Simulation summary

| crystal | symmetry | system | theory | ionization potential [eV] |
|---|---|---|---|---|
| In2Al2AsSb3(010) surface | No. 1 | 4.4 Å thick film | HSE06 | 5.43 |
| B5P2AsSb2(100) surface | No. 5 | 11.5 Å thick film | r²SCAN | 4.90 |